Task: estimate the LDA result for tetragonal SnSi5 (I-4m2, #119) (remark: doubtful: the gap is so narrow that the bands may be inverted).
Answer: electron effective mass 0.28 m0

Task: estimate the CHGNet 0.3.0+D3(BJ) (machine-learned potential) result for 3R-MoSe2 (-3% axial strain in the [11-20] direction).
Answer: lowest zone-center optical phonon frequency (negative if imaginary) 116.4 cm⁻¹